Calculated properties

When (CH3)3CNH2(a) → CH3C(CH2)(CH3)NH2(a) + H(a) on the Rh(111) surface with a preadsorbed chlorine density of 6.0 atoms/nm² (lateral cell area: 1.01 nm²) is calculated with rev-vdW-DF2 (remark: this method missed its lab check on clean surfaces' barriers; the barrier may be too high, as the path starts above the reactants' lowest state; any barrier to entering the layer is left out), the apparent activation energy relative to the gas-phase reactant is -0.42 eV.
We ran PBE0-D3(BJ) on r2SCAN+rVV10 geometries on the reaction As-Se + HCl → As-Cl + H-Se of one molecule with one As-Se bond in As2Se3 in the amorphous state (at one 2.4 Å bond picked as typical, with the attacked As bonded to 3 Se, and the leaving Se to 1 Se and 1 As at an angle of 97° to the bond) (remark: barely checked against measurements; a learned potential made the glass; other bonds change too; probably about 0.2 eV too low, to judge by coupled cluster on molecules; the highest of 2 saddles; includes a lasting rearrangement of the glass) and found that its transition-state energy relative to the gas-phase molecule and pristine glass is 0.98 eV.
When the etch step CCl4(g) → CCl3 (on 2 Ti) + Cl (on 1 Ti), where the CCl3 is held only through its Cl, with no bond from its C to the surface (CCl4 breaking its C-Cl bond) on adsorbate-free, TiO2-terminated (001) slab of tetragonal SrTiO3 (A = 1.21 nm² per surface cell) is calculated with rev-vdW-DF2//r2SCAN+rVV10 (remark: not checked against measurements; a spin crossing wasn't calculated; the saddle may be that of another motion), the Ea from the adsorbed state is 1.00 eV, the TS energy relative to separated reactants is 0.45 eV, the reverse activation barrier, Ea,rev is 0.05 eV and the overall barrier height, max(Ej − Ei) for state j after state i is 1.00 eV.
We ran PBEsol on titanium–silicon divacancy in TiSi (Pnma, No. 62) (remark: the same calculation in r2SCAN missed its lab check on diffusion in compounds; the path runs obliquely to this direction) and found that its Em along c is 1.88 eV and its Q∥c (formation plus migration), stoichiometric crystal at 300 °C is 5.87 eV.
We ran r2SCAN on an O atom (bonded to 1 In and 2 Zn; to 1 In and 3 Zn without the defect; 3.51 Å from the defect) at an O vacancy (charge 0; the missing O was bonded to 4 Zn; nearest metals Zn at 1.2 Å, Zn at 1.5 Å, Zn at 2.6 Å, Zn at 3.0 Å and Zn at 3.0 Å) in amorphous In-Zn-O with In:Zn = 1:3 (remark: such values missed their lab check; a learned potential made the glass; it may ionize in a larger cell; includes a lasting rearrangement of the glass; the sign means little, as η is near 1) and found that its electric quadrupole coupling constant C_Q of the O-17 nucleus is -3.76 MHz and its ηQ is 0.99.
When γ-InSe (R3m) doped with Ge on 6.25% of the In sites (1.1×10²¹ cm⁻³) (bulk layered crystal, periodic array of neutral dopants, site beside 3 Se and 1 In (in its layer's upper half, along z), at the undoped r2SCAN+rVV10 lattice, site symmetry 3m) is calculated with r2SCAN+rVV10 (remark: not checked against measurements; another form is close in energy, and other methods may prefer it), the lattice strain parallel to c on releasing the cell constraint is -0.226 %, the linear strain transverse to c on releasing the cell constraint is -0.066 %, the linear lattice dilation per unit dopant density is -1.12 Å³ and the calculated change in Eg due only to the lattice strain from the dopants is -0.002 eV.
When a near-interface P–H complex (P on the Si site) in Al2O3/Si(001) (in the silicon, 3.2 Å away from interface 1 with Al2O3, top (001) face) is calculated with HSE06 (remark: one site in one model; includes a wider rearrangement of the stack; the passivant doesn't stay bonded at the defect; not checked against measurements), the energy gained on binding H from an interstitial site 7.9 Å deep in the Si (positive if bound), with EF at the Si valence-band maximum is -0.23 eV, the BE vs. interstitial H at depth 7.9 Å in Si (EF at Si midgap, positive = bound) is 0.72 eV and the energy released on capture of an interstitial H atom from 7.9 Å inside the Si (EC − EF = 0 in Si) is 1.15 eV.
We ran DD-r2SCAN on Li on Zn's site next to interstitial Li in wurtzite ZnO (P63mc) (in its lowest form at each charge) (remark: not checked against measurements) and found that its lowest eigenvalue of the elastic dipole tensor in charge state 0 (positive for lattice expansion) is 1.3 eV, its intermediate principal elastic dipole component, charge 0 (sign convention: positive = expansive) is 1.9 eV and its largest principal value of the elastic dipole tensor in charge state 0 (positive for lattice expansion) is 3.0 eV.
We ran optB86b-vdW on r2SCAN geometries on copper diffusion via vacancies in RuSi (Pm-3m, No. 221) (Ru-site substitutional–vacancy pair, vacancy also on the Ru site) (remark: not checked against measurements; an upper bound; activation energies built on it missed their lab check) and found that its activation energy for migration in three dimensions is 3.38 eV and its maximum saddle-point energy of the dopant-moving jumps, with the lowest dopant–vacancy pair as zero is 1.72 eV.
We ran r2SCAN ΔSCF on r2SCAN+rVV10 geometries on a Ru atom (bonded to 3 O of the surface) of the adsorbed product of the step O-H* + O-Ru(EtCp)* → (O)2Ru* + EtCpH (earlier: Ru(EtCp)(dmpd) binds at O-H and loses dmpd as Hdmpd; dmpd = 2,4-dimethylpentadienyl) on amorphous SiO2 with 4.1 OH per nm² (coverage 0.69 per nm²) (remark: not checked against measurements; one small patch, and a learned potential made the glass; the surface is metastable, as it has a lower form; the product may have lower forms; about the mean of a spin-split line; functionals disagree widely; less sure for a transition metal in a compound) and found that its initial-state part of the Ru 3d5/2 shift (relative to Ru bonded to 10 C in gaseous Ru(EtCp)(dmpd)) is 2.46 eV.
We ran PBEsol on an α-In2Se3-type monolayer of Ga2Se2Te (Se-Ga-Se-Ga-Te from the bottom) (the polar form is the one with its fourfold metal below, uniform polarization reversal at fixed lattice) (remark: not checked against measurements; rough, as the gap is nearly or fully closed; the gap closes away from the polar form, so it's sensitive to the k-mesh) and found that its switching barrier from the polar form is 83.33 meV per 5-atom cell and its polarisation back-switching barrier from the reversed form is 55.05 meV per 5-atom cell.
When an O atom (neighbours Zn at 2.00 Å (which has 4 O), Ga at 2.05 Å (5 O), In at 2.15 Å (6 O), In at 2.32 Å (6 O)) in In-Ga-Zn oxide (amorphous, 2:3:1 metal atomic ratio) (quenched structure 2, no defects, broadening of 1 eV, energy axis shifted so the ZnO peak matches experiment) is calculated with LAK with a full core hole on r2SCAN geometries (remark: not checked against measurements; a learned potential made the glass), the oxygen K-edge photoabsorption cross section at peak 1 of 3 is 1.50 Mb, the O K-edge absorption cross section at the 2nd of 3 peaks is 0.58 Mb and the O K-edge NEXAFS cross section at the 3rd of 3 maxima is 0.44 Mb.
When a Ga vacancy near the interface of HfO2 on GaAs(110) (5.0 Å into the GaAs from interface 2, the lower (110) face of GaAs against HfO2, at a site bonded to 4 As) is calculated with HSE06 (remark: one site in one model; the defect moves or rebonds away from this site), the total spin magnetization in charge state +3 is 0.00 μB and the shortest As-As distance across the vacancy in charge state +3 is 2.48 Å.
When the reaction 1/2 F2(g) → F(surface) on initially bare 4H-SiC(11-20), after adsorbing 1.9 F per nm² (1.07 nm² cell) is calculated with RPBE//r2SCAN+rVV10 (remark: r2SCAN+rVV10 missed its lab check on metals), the mean reaction energy between zero coverage and this coverage is -4.13 eV.
We ran DD-PBE0 on HSE06 geometries on a pair made of carbon incorporated on the oxygen sublattice and chlorine incorporated on the oxygen sublattice in α-Al2O3 (charge 0, spin 1/2, about C1 symmetry, nucleus: Al with 5 O at 1.84 to 2.22 Å and 1 C at 1.97 Å, 1.97 Å from the atom with the most spin) and found that its ²⁷Al CQ is -12.3 MHz and its Voronoi spin population of the atom is 0.020 electrons.
When Y impurity at the Σ5 (310)[001] symmetric tilt grain boundary in face-centered cubic Cu (areal solute density 1/0.81 nm⁻²) is calculated with r2SCAN (remark: not checked against measurements), the surface segregation energy from a substitutional site in bulk Cu, solute left at its as-cleaved site (negative if bound) is -1.99 eV.
When V_W in the near-interface region of amorphous Al2O3 on a WSe2 monolayer (in monolayer WSe2, 3.2 Å from interface 2, coordinated by 6 Se) is calculated with r2SCAN+rVV10 (remark: one site in one model; a metastable level in HSE06; the carrier is trapped on other atoms nearby; the same calculation in HSE06 missed its lab check), the trap level Et(-1/-2) measured from EV of the WSe2 monolayer is 0.87 eV.
When an O atom (bonded to 2 In and 2 Ga; 2.91 Å from the defect) at an O vacancy (charge +2; the missing O was bonded to 3 Ga; nearest metals Ga at 2.2 Å, Ga at 2.6 Å, Ga at 2.6 Å, Ga at 3.1 Å and Ga at 3.2 Å) in amorphous In-Ga-O with In:Ga = 1:2 is calculated with r2SCAN (remark: such values missed their lab check; a learned potential made the glass; includes a lasting rearrangement of the glass), the electric quadrupole coupling constant C_Q of the O-17 nucleus is -1.54 MHz and the ηQ is 0.84.
We ran rev-vdW-DF2 on Si on S's site in free-standing monolayer 1T-PtS2 and found that its favoured charge state q for EF in the middle of the gap is 0.00 e.
We ran r2SCAN on CuI (F-43m, No. 216) (pure shear stress on the (111) plane in the [11-2] direction) and found that its strain perpendicular to the slip plane at a shear strain of 42% is -2.6 %, its strain perpendicular to the slip plane at a shear strain of 45.5% is -2.9 %, its strain perpendicular to the slip plane at a shear strain of 46.4% is -2.9 %, its strain perpendicular to the slip plane at a shear strain of 47.2% is -2.8 % and its strain perpendicular to the slip plane at a shear strain of 48.1% is -2.6 %.
We ran RPBE//rev-vdW-DF2 on Ru(dmbd)(CO)3 adsorbed on Ru(10-15) precovered with 5.9 O per nm² (1.69 nm² cell, dmbd: 2,3-dimethylbutadiene) (remark: the same calculation in rev-vdW-DF2 missed its lab check on clean surfaces; it may split as it lands; the search may have missed a lower arrangement of the layer; it binds differently on the clean surface) and found that its change in E_ads with respect to the pristine surface (positive = less strongly bound) is 1.65 eV.
We ran r2SCAN on HSE06 geometries on selenium incorporated on the oxygen sublattice in monoclinic HfO2 (P21/c, No. 14) (charge -1, spin 1/2, on the O site with 3 Hf at a mean 2.08 Å, about C1 symmetry, nucleus: Hf with 7 O at 2.05 to 2.27 Å, 5.53 Å from the atom with the most spin) (remark: hardly checked against measurements for such a metal; the orbital term is left out, and may be large; the isotropic part lacks core polarization) and found that its isotropic hyperfine coupling constant of ¹⁷⁷Hf is 10.3 MHz and its ¹⁷⁷Hf anisotropic hyperfine parameter b (A∥ = a + 2b) is -0.29 MHz.
We ran r2SCAN on an In atom (bonded to 5 O; to 6 O without the defect; 2.79 Å from the defect) at an O vacancy (charge 0; the missing O was bonded to 4 In; nearest metals In at 1.8 Å, In at 1.9 Å, In at 2.3 Å, In at 2.8 Å and Zn at 3.8 Å) in In-Ga-Zn oxide (amorphous, 3:1:1 metal atomic ratio) (remark: such values missed their lab check, which had only other elements; a learned potential made the glass; the structure isn't a minimum in HSE06; includes a lasting rearrangement of the glass) and found that its ¹¹⁵In NMR quadrupolar coupling parameter C_Q is 361 MHz and its ηQ is 0.47.
We ran r2SCAN+rVV10 on a surface O atom (bonded to 3 In, and to In of the adsorbate; 0.4 Å below the adsorbate-free surface's top heavy atom) beside the adsorbed product of the step O-InMe2* + H2O → O-InMe(OH)* + CH4 (earlier: InMe3 binds at O-H and loses Me as CH4) on hydroxylated (111) surface of bixbyite-type In2O3 with a bridging OH coverage of 3.4 nm⁻² (adsorption density 0.56 nm⁻²) (remark: the product may have lower forms) and found that its shortest O–In bond is 2.17 Å, its longest O–In bond length is 2.33 Å and its r(O_surf–In_ads) is 2.07 Å.